Simulation summary

At the TASK on r²SCAN geometries level, 4H-SiC (P63mc) with S on 1.56% of the Si sites (7.6×10²⁰ cm⁻³) (periodic array of neutral dopants, site beside 4 C (hexagonal), at the undoped r2SCAN lattice, site symmetry m, no spin-orbit coupling) (remark: not checked against measurements; another form is close in energy, and other methods may prefer it; one dopant per cell can't show mixed charge states) shows a free carriers per dopant in the host bands of 0.00.
According to PBEsol on r²SCAN geometries, Mn diffusion by exchange with a vacancy in cubic RhAl in Pm-3m (Rh-site species + V_Rh pair, chemical-potential range cut off by elemental precipitation or spontaneous vacancies, stability against other compounds not imposed) (remark: the same calculation in r2SCAN missed its lab check; an upper bound; diffusion in real samples may be far faster) has an E_a for diffusion, equilibrium c_v, Rh-rich of 5.37 eV and an E_a for diffusion, equilibrium c_v, Al-rich of 3.43 eV.
At the rev-vdW-DF2 level, CH2OH(ads) on O-precovered Ru(10-15) with an O areal density of 8.9 × 10^14 cm⁻² (A = 1.35 nm²) (remark: this method missed its lab check on clean surfaces; the search may have missed a lower arrangement of the layer) shows an energy of formation from CH4(g), H2O(g) and H2(g) of 0.77 eV and a ΔΔE_ads vs. clean surface (positive = weaker binding) of 0.41 eV.
According to HSE06, an O vacancy near the interface of HfO2 on GaN(0001) (4.7 Å into the amorphous HfO2 from interface 2, the N face, (000-1), of GaN against HfO2, at a site bonded to 3 Hf) (remark: one site in one model; shallow levels aren't counted; a lower structure may be missing) has a charge state stable throughout the band gap of GaN of 2 e.
At the HSE06 (partly with r²SCAN force constants) + T-matrix and Boltzmann transport level, a substitutional Pt impurity at the Ga site in rhombohedral ZnInGaO4 in R3m (orientation-averaged, ordered approximant, defect charge state q = -1 with Pt off-center, free-carrier scattering not included) (remark: the same calculation in r2SCAN missed its lab check on dopants that give free carriers; the defect's scattering is probably a little low; the real, disordered material conducts heat much less well) shows a lattice thermal conductivity κ_L (300 K, 1e17 defects/cm³) of 24.6 W m-1 K-1, a phonon heat conductivity for 1 × 10¹⁸ defects per cubic centimetre at 300 K of 24.5 W m-1 K-1, a lattice thermal conductivity κ_l (300 K, 1e19 defects/cm³) of 23.2 W m-1 K-1, a κ_ph (T = 300 K, N_def = 1 × 10²⁰ cm⁻³) of 17.7 W m-1 K-1 and a lattice thermal conductivity κ_L (300 K, 1e21 defects/cm³) of 9.24 W m-1 K-1.
According to r²SCAN on HSE06 geometries, Cr on Sn's site in rutile SnO2 in P42/mnm (charge +1, spin 1/2, about D2h symmetry, nucleus: Sn with 6 O at 2.04 to 2.12 Å, 3.17 Å from the atom with the most spin, mean of 2 alike) (remark: the ground state is unsure; the isotropic part lacks core polarization) has an isotropic ¹¹⁹Sn hyperfine coupling constant A_iso of -532 MHz and an anisotropic part (A∥ − a)/2 of the ¹¹⁹Sn hyperfine interaction of -11.4 MHz.
According to RPBE at r²SCAN's lattice, C on As's site next to Te on As's site in CuAu-I ordered InGaAs2 in P-4m2 (In and Ga in alternate (001) planes (the real alloy is mostly random), charge 0, Cs symmetry) has a mean C–Ga distance over 2 neighbors of the defect C atom in a 64-site cell with one k-point of 2.027 Å.
At the rev-vdW-DF2 level, N2O adsorbed on the Mo(110) surface precovered with 10.7 × 10^14 CO/cm² (A = 1.12 nm²) (remark: this method missed its lab check on clean surfaces; an adsorbed state may be short-lived) shows a surface binding energy of the adsorbate, E_b (negative if bound) of -1.33 eV.
According to optB86b-vdW on r²SCAN geometries, Cd migration by the vacancy mechanism in W in Im-3m (on W's site, paired with a vacancy of W) (remark: not checked against measurements) has a migration energy for three-dimensional diffusion of 1.91 eV, a maximum saddle-point energy of the dopant-moving jumps, with the lowest dopant–vacancy pair as zero of 0.44 eV and an impurity–vacancy binding energy (positive if attractive) of 0.62 eV.
According to HSE06, an O–B defect pair (O_As–B_Ga) in cubic GaAs (charge 0, spin 1/2, about C3v symmetry, nucleus: Ga with 4 As at 2.46 Å, 7.62 Å from the atom with the most spin, mean of 3 alike) (remark: this charge is never the stable one; the isotropic part lacks core polarization) has a ⁶⁹Ga isotropic hyperfine coupling of 25.2 MHz and a ⁶⁹Ga anisotropic hyperfine parameter b (A∥ = a + 2b) of 1.06 MHz.
At the r2SCAN level, GaSb (F-43m) with Sn on 6.25% of the Ga sites (1.1×10²¹ cm⁻³) (periodic array of neutral dopants, at the undoped r2SCAN+rVV10 lattice, no spin-orbit coupling) (remark: not checked against measurements) shows a carrier group velocity at the Fermi surface divided by that of the pristine host band, corrected for the array's zone folding of 1.01, a spectral weight of the unfolded band at the Fermi surface of 86 %, a Sn-projected weight of the band at E_F of 8.4 % and a projection of the pristine host band onto the atom the dopant replaces, at the Fermi surface of 2.9 %.
At the HSE06 level, C on O's site next to W on Hf's site in HfZrO4 in Pc (polar orthorhombic phase, Hf and Zr in alternate (001) planes, charge -1, spin 1/2, on the O site with 1 Hf and 2 Zr at a mean 2.11 Å, about C1 symmetry, nucleus: Zr with 6 O at 2.10 to 2.28 Å and 1 C at 2.15 Å, 3.53 Å from the atom with the most spin) (remark: hardly checked against measurements for such a metal; the isotropic part lacks core polarization) shows a ⁹¹Zr anisotropic hyperfine coupling constant b (A∥ = a + 2b) of 0.97 MHz.
At the DD-r²SCAN level, a B-vacancy complex (V_Ge–B_Ge) in diamond-cubic Ge (spin magnetic moments of 1 and 0 μB in charge states -2 and -3, respectively) (remark: the pair isn't bound at some charges; less sure for a partly filled level; depends on the cell's size; such values missed their lab check) shows a vertical emission energy for recombination of a conduction band electron with the defect in charge state -2 of 0.05 eV, an E_abs for electron photoemission to the conduction band from q = -3 (vertical) of 0.16 eV, a vertical emission energy for recombination of a valence band hole with the defect in charge state -3 of 0.54 eV and an E_opt (vertical), hole photoionization to the valence band from charge -2 of 0.65 eV.
At the r²SCAN-D4/SMD//B3LYP-D4 level, the edge-site SiF2-Si bond of a Si10 cluster model of H-terminated Si(100), oxidized in water by a H2O2 + HCl mixture (extra explicit H2O: 3, etchant: 1 M and preassociated, oxidation: multistep) (remark: this method missed its lab check) shows an effective activation Gibbs energy at 25 °C (maximum rise above the lowest preceding minimum, reactants included) of 54.5 kJ mol⁻¹ and a log10 of the Eyring rate constant per bond (s⁻¹) at 25 °C and 1 M preassociated etchant of 3.3.
At the r²SCAN+rVV10//rev-vdW-DF2 level, the loss of one H atom from adsorbed SiHN(CH3)2 to the Si/Ti-terminated Ti5Si3(0001) surface, leaving SiN(CH3)2* and H* (remark: the same calculation in rev-vdW-DF2 missed its lab check; run without spin, with rev-vdW-DF2's change with spin added; the program warned about an electronic state; the barrier may be too low, as DFT didn't follow the whole path) shows an E_TS − E_IS, with the adsorbed reactant as initial state of 0.76 eV.
At the HSE06 on r²SCAN geometries level, a Zn atom (bonded to 4 O; 2.41 Å from the defect) at interstitial H (charge -1; as a hydroxyl; nearest metals Ga at 2.3 Å, Zn at 2.4 Å, Ga at 2.6 Å, Ga at 3.1 Å and Zn at 3.2 Å) in amorphous Ga-Zn oxide (Ga:Zn = 5:1) (remark: such values missed their lab check; a learned potential made the glass; metals trap two of the electrons) shows a C_Q(⁶⁷Zn) of 27.3 MHz.
According to transition-state theory on r²SCAN+rVV10, a single zirconium adatom on a bare GaN(10-10) surface (remark: this method missed its lab check on barriers; the adatom is metastable, as it's lower once it enters or rearranges the surface; assumes that the spin changes freely along the path) has a hop frequency per pathway in the easiest direction at 25 °C of 1.6e-09 s⁻¹, a hop frequency per pathway in the easiest direction at 100 °C of 3.8e-05 s⁻¹, a hop frequency per pathway in the easiest direction at 250 °C of 3.7 s⁻¹ and a hop frequency per pathway in the easiest direction at 400 °C of 2200 s⁻¹.
According to harmonic transition-state theory on rev-vdW-DF2, the reaction NO* → N* + O* on Si/Ti-terminated C54-TiSi2(131) (axes a < b < c) (remark: this method missed its lab check on barriers) has a 200 °C forward rate constant, log10(k/s⁻¹) of 9.4, a 300 °C forward rate constant, log10(k/s⁻¹) of 10.1, a 400 °C forward rate constant, log10(k/s⁻¹) of 10.6 and a 300 °C reverse rate constant per site at unit coverages, log10(k/s⁻¹) of -17.5.
At the r²SCAN+rVV10 level, a substrate-free ZrO2 film 6 cation layers thick, cut parallel to the (-111) plane of the monoclinic P21/c crystal (2 H2O adsorbed per face, 2 Gd for Zr and 1 O vacancy per 44 Å² cell, dopants in the middle layers) (remark: not checked against measurements) shows a solution energy relative to bixbyite Gd2O3 and monoclinic ZrO2 of 0.669 eV per Gd.
According to r²SCAN+rVV10, the band of the symmetric Si-Cl stretch of Cl bonded to Si (mixed with the Si-Cl stretch of Cl bonded to Hf and Si; one mode per cell) at the reacting site after the step SiCl4 → SiCl3* + Cl* on clean monoclinic HfO2(-111) surface (simulation cell of 1.3 nm²) (remark: such values missed their lab check in r2SCAN+rVV10; the product may have lower forms) has a harmonic normal-mode frequency of 554 cm⁻¹.
According to r2SCAN, heavily doped InGaZnO4 (R3m) in which 1.4×10²¹ boron atoms per cm³ replace 11.1% of the zinc atoms (Ga and Zn ordered into separate layers, periodic C_1h impurity centers in the neutral charge state, lattice vectors from r2SCAN before doping, SOC off) (remark: not checked against measurements; another form is close in energy, and other methods may prefer it) has a cell volume times rms matrix element of the dopant potential between conduction states separated by 0.73 Å⁻¹ and lying 1.51 eV from the band edge of 13 eV Å³.
At the HSE06 on r²SCAN geometries level, an O atom (bonded to 3 In; to 4 In without the defect; 3.56 Å from the defect) at interstitial H (charge -1; as a hydroxyl; nearest metals In at 2.5 Å, In at 2.6 Å, In at 2.8 Å, In at 2.9 Å and In at 3.3 Å) in glassy In2O3 (remark: such values missed their lab check; a learned potential made the glass; it may ionize in a larger cell; metals trap two of the electrons, and in HSE06 such forms are almost never as stable as charge +1) shows a ¹⁷O QCC (C_Q) of 3.92 MHz.
According to PBE0-D3(BJ)//ωB97X-D3(BJ) (ωB97X-V for some structures), the gas-phase reaction of Ni(acac)2 with HCOOH giving Ni(HCOO)(acac) and acetylacetone (enol form) (Hacac: acetylacetone (enol), acac: acetylacetonate) (remark: the same calculation in ωB97M-V missed its lab check on activation energies; the saddle lies below the separated products; a ground state's spin is unsure) has an enthalpy barrier at 298 K with respect to the free reactants on the triplet potential energy surface of 1.9 kJ mol⁻¹.
At the ωB97M-V/SMD//B3LYP-D4 level, the aqueous cleavage of the Si-Si bond of SiF3-Si(SiH3)2GeH3 (a cluster model of SiGe) by OH⁻ (3 further explicit waters, etchant at 1 mol/L, associative path) (remark: this method missed its lab check) shows an electronic energy of the first intermediate (adduct) relative to the separated reactants of -151.9 kJ mol⁻¹, a ΔE‡_elec (separated reactants → TS2, Si–O bond formation) of -120.5 kJ mol⁻¹, an electronic energy of the second reaction intermediate (adduct) measured from the reactants at infinite separation of -130.2 kJ mol⁻¹, an electronic energy of the third transition state relative to the separated reactants (Si-Si breaks) of -108.3 kJ/mol, an electronic energy of INT3 with respect to the isolated reactants, scissile bond broken and a new group attached to the central atom of -132.8 kJ mol⁻¹ and a TS4 electronic energy for the H-transfer step referenced to the reactants at infinite separation of -110.9 kJ mol⁻¹.